DFT-r2SCAN run on HfVFe (Imma) finished: average Bader volume of Hf = 15.1 Å3, average Bader volume of V = 13.7 Å3, average Bader volume of Fe = 17.0 Å3
DFT-r2SCAN run on NiPd4Cu4 (I4/mmm, No. 139) finished: average Bader volume of Ni = 11.1 Å3, average Bader volume of Pd = 15.4 Å3, average Bader volume of Cu = 11.1 Å3
DFT-r2SCAN run on Ba3Au8Sn3 (C2/m, No. 12) finished: average Bader volume of Ba = 25.5 Å3, average Bader volume of Au = 26.0 Å3, average Bader volume of Sn = 23.0 Å3
DFT-r2SCAN run on CuPd4Se8 (R-3m) finished: average Bader volume of Cu = 12.5 Å3, average Bader volume of Pd = 15.6 Å3, average Bader volume of Se = 25.6 Å3
r2SCAN+rVV10 run on Cs3Tm11Te18 (C2/m, No. 12) finished: average Bader volume of Cs = 41.1 Å3, average Bader volume of Tm = 16.5 Å3, average Bader volume of Te = 46.0 Å3
DFT-r2SCAN run on V6Mo5As (Immm, No. 71) finished: average Bader volume of V = 10.6 Å3, average Bader volume of Mo = 17.6 Å3, average Bader volume of As = 18.8 Å3
DFT-r2SCAN run on Y2AgIn (P4/mmm) finished: average Bader volume of Y = 17.7 Å3, average Bader volume of Ag = 30.6 Å3, average Bader volume of In = 35.0 Å3
DFT-r2SCAN run on CuAuZn4 (C2/m, No. 12) finished: average Bader volume of Cu = 13.2 Å3, average Bader volume of Au = 20.1 Å3, average Bader volume of Zn = 12.7 Å3
DFT-r2SCAN run on La2Ni3Ge5 (Ibam, No. 72) finished: average Bader volume of La = 20.7 Å3, average Bader volume of Ni = 14.5 Å3, average Bader volume of Ge = 18.3 Å3
DFT-r2SCAN run on CrIr2Zn2 (I4/mmm, No. 139) finished: average Bader volume of Cr = 8.9 Å3, average Bader volume of Ir = 18.3 Å3, average Bader volume of Zn = 11.1 Å3
DFT-r2SCAN run on Pt2Cu3Ga (Pmm2) finished: average Bader volume of Pt = 18.1 Å3, average Bader volume of Cu = 10.9 Å3, average Bader volume of Ga = 11.0 Å3
DFT-r2SCAN run on Ca2Ni3PtSb4 (P-4m2, No. 115) finished: average Bader volume of Ca = 14.3 Å3, average Bader volume of Ni = 16.2 Å3, average Bader volume of Pt = 24.6 Å3, average Bader volume of Sb = 25.5 Å3
DFT-r2SCAN run on CdHf2TeO8 (Cmmm, No. 65) finished: average Bader volume of Cd = 13.7 Å3, average Bader volume of Hf = 10.3 Å3, average Bader volume of Te = 8.3 Å3, average Bader volume of O = 13.4 Å3
DFT-r2SCAN run on Mg14ZrBi (P-6m2, No. 187) finished: average Bader volume of Mg = 17.0 Å3, average Bader volume of Zr = 74.9 Å3, average Bader volume of Bi = 52.1 Å3
DFT-r2SCAN run on Zr2VZn (P4/mmm, No. 123) finished: average Bader volume of Zr = 17.6 Å3, average Bader volume of V = 20.1 Å3, average Bader volume of Zn = 20.6 Å3
r2SCAN+rVV10 run on GeP (R-3m) finished: average Bader volume of Ge = 17.8 Å3, average Bader volume of P = 25.9 Å3
DFT-r2SCAN run on Sc2FeIn8 (P4/mmm, No. 123) finished: average Bader volume of Sc = 13.2 Å3, average Bader volume of Fe = 15.1 Å3, average Bader volume of In = 25.1 Å3
DFT-r2SCAN run on Sc3Au2Ga4 (C2/m, No. 12) finished: average Bader volume of Sc = 11.6 Å3, average Bader volume of Au = 26.9 Å3, average Bader volume of Ga = 18.8 Å3
r2SCAN+U run on FrCuMnF6 (P-1, No. 2) finished: average Bader volume of Fr = 40.7 Å3, average Bader volume of Cu = 8.8 Å3, average Bader volume of Mn = 7.6 Å3, average Bader volume of F = 14.3 Å3
r2SCAN+rVV10 run on CsCl-type BaTe finished: average Bader volume of Ba = 28.6 Å3, average Bader volume of Te = 46.1 Å3
r2SCAN+U run on Ni7(PO4)6 (C2/m) finished: average Bader volume of Ni = 8.3 Å3, average Bader volume of P = 2.9 Å3, average Bader volume of O = 14.0 Å3
DFT-r2SCAN run on Ta3Mn8Ga (P3m1, No. 156) finished: average Bader volume of Ta = 15.8 Å3, average Bader volume of Mn = 12.8 Å3, average Bader volume of Ga = 15.1 Å3
DFT-r2SCAN run on CaB9N (R-3m, No. 166) finished: average Bader volume of Ca = 11.3 Å3, average Bader volume of B = 7.4 Å3, average Bader volume of N = 12.5 Å3
DFT-r2SCAN run on ScHfMn4 (F-43m, No. 216) finished: average Bader volume of Sc = 11.2 Å3, average Bader volume of Hf = 16.9 Å3, average Bader volume of Mn = 17.0 Å3